Computed values

When the band of the O-H stretch of OH bonded to Ga and Hf (one mode per cell) at the reacting site after the step Hf-O-H* + GaMe3 → Hf-O-GaMe2* + CH4 (earlier: HfCl4 binds at O-H and loses Cl as HCl, then H2O replaces the grafted group's Cl with OH, releasing HCl (three times)) on hydroxylated α-cristobalite SiO₂(101) (single silanols, 4.9 OH/nm²) (1.6 nm² cell) is calculated with rev-vdW-DF2 (remark: not checked against measurements; the product may have lower forms), the infrared intensity (per cell, field normal to the surface) is 41 km/mol.